DFT results

compound	case	theory	remark	electron SBH at the interface on the tail side of the polarization vector [eV]	electron injection barrier at the electrode to which the polarization points [eV]	Φp (P pointing away from the interface) [eV]	depth of the valence-band maximum below the electrode Fermi level (P toward the interface) [eV]
a shorted capacitor of wurtzite GaN (0001) between MoSi2(110) electrodes	8 cation planes thick, tetragonal MoSi2 strained to fit the film, single domain	PBEsol with a finer k-mesh on r2SCAN+rVV10 geometries	the same calculation in HSE06 missed its lab check; the electrode is strained by up to 5.8%; an electrode reconstructed; an interface reacted; in GaN, electron barriers came out too high and hole barriers too low	0.51	1.07	1.39	0.82